First-principles data

Task: estimate the transition-state theory on optB88-vdW//r2SCAN+rVV10 (no better than guessing on published processes) result for the initial uptake of MoCl5 with no inhibitor on bare Mo(110) versus methylated amorphous SiO2 (a model of SiOCH), with 2.8 Si-CH3 and 1.4 OH per nm² (precursor at 10 Pa) (remark: r2SCAN+rVV10 missed its lab check on sticking probabilities; first steps on ideal surfaces, not a film's selectivity; one patch of a glass that a learned potential made; the slab may have a lower form; this approach missed its lab check on selectivity; uptake on Mo(110) may be too high).
Answer: log10 of the relative uptake rate on Mo(110) versus SiOCH at 250 °C 2.3, log10 of the relative uptake rate on Mo(110) versus SiOCH at 400 °C 2.9 and log10 of the relative uptake rate on Mo(110) versus SiOCH at 550 °C 3.2